DFT results

Calculations on a (100) slab of cubic magnesium orthogermanate (Mg2GeO4) (Fd-3m, No. 227) with r2SCAN meta-GGA yield an ionization energy of 7.69 eV.

With r2SCAN+U, we obtain for TlFeO2 (P42/mnm) a formation energy of -1.26 eV per atom.